Calculated properties

formula  symmetry  method  remark  result
tetragonal LiV4O4F  I4/m  r2SCAN+U  -  calculated density 4.88 g/cm³
Mn7C3  P63mc  DFT-r2SCAN  -  magnetization M 0.00 Bohr magnetons per atom
tetragonal InOsO4  P-421m  DFT-r2SCAN  -  formation energy -1.40 eV atom⁻¹
La3Ag3Al2  Cmcm  DFT-r2SCAN  -  formation energy -0.36 eV atom⁻¹
monoclinic Ge2WO5  Cc  DFT-r2SCAN  -  cell volume per atom 16.4 Å3/atom
tetragonal Mn2BiSb  P4mm  DFT-r2SCAN  the magnetic order is undecided  magnetization M 0.00 Bohr magnetons per atom
orthorhombic divanadium phosphide  Pnma  the RPA on the bulk modulus (on r2SCAN's orbitals)  -  B_RPA 203 GPa
rhombohedral NbTl3Sn  R-3m  DFT-r2SCAN  -  bulk modulus 61 GPa
Tl3Cu8Co2S8  I4/mmm  DFT-r2SCAN  -  calculated density 6.64 g/cm³; energy above the convex hull of competing phases 40 meV atom⁻¹; E_coh per atom 3.68 eV atom⁻¹; density of states at the Fermi level 0.29 per eV per atom
orthorhombic Zn5CN2  C222  r2SCAN+rVV10  -  calculated density 5.70 g/cm³; energy above the convex hull of competing phases 44 meV atom⁻¹; E_coh per atom 3.25 eV atom⁻¹; density of states at the Fermi level 0.11 per eV per atom
hexagonal RhZrSbSe5  P63mc  r2SCAN+rVV10  -  calculated density 6.31 g/cm³; energy above the convex hull of competing phases 161 meV atom⁻¹; E_coh per atom 4.24 eV atom⁻¹; density of states at the Fermi level 0.43 per eV per atom
hexagonal SrSc12S19 (10-10) surface  P63/mmc  DFT-r2SCAN  -  IP 5.44 eV
tetragonal BaCu2(BO3)2  I-42m  r2SCAN+U  -  formation energy -2.17 eV atom⁻¹
LaNbSn2  I41/amd  DFT-r2SCAN  -  calculated density 7.13 g/cm³; energy above the convex hull of competing phases 68 meV atom⁻¹; E_coh per atom 4.76 eV atom⁻¹; density of states at the Fermi level 0.67 per eV per atom
tetragonal MnZn2As2  P42/nmc  DFT-r2SCAN  -  shear modulus μ 31 GPa; elastic modulus (E) 79 GPa
orthorhombic Mn3IrAl  P212121  DFT-r2SCAN  -  bulk modulus 127 GPa